Within HSE06, tin substituting for silicon (Sn_Si) in calcium lanthanum gallium silicide (CaLaGaSi) in Amm2 (substitution level 1/7) is found to have a substitution energy E_sub of -0.11 eV.
Within LDA, tellurium substituting for selenium (Te_Se) (site 4 of 4) in tantalum molybdenum selenide (TaMo3Se8) in P-6m2 (substitution level 1/24) (remark: doubtful: it includes the strain energy of another functional's geometry) is found to have a substitution energy E_sub of 0.66 eV.
Within LDA, lead substituting for indium (Pb_In) (site 1 of 2) in indium gallium aluminum antimonide (InGaAlSb3) in P3m1 (substitution level 1/6) (remark: doubtful: it includes the strain energy of another functional's geometry) is found to have a substitution energy E_sub of 0.90 eV.
Zinc substituting for indium (Zn_In) (9-fold site) in lanthanum indium oxide (La5In3O) in Fmmm (substitution level 1/12) was studied in rev-vdW-DF2 (remark: doubtful: it includes the strain energy of another functional's geometry), where its substitution energy E_sub equals 0.60 eV.